{"compound": "a-InGaZnO4 (cooling rate 3 K/ps)", "system": "Zn atom (bonded to 5 O at 1.91 to 2.49 Å), pristine structure from quench run 5", "method": "r²SCAN with semicore states", "remark": "such values missed their lab check; a learned potential made the glass", "quadrupole coupling C_Q of ⁶⁷Zn [MHz]": 24.2}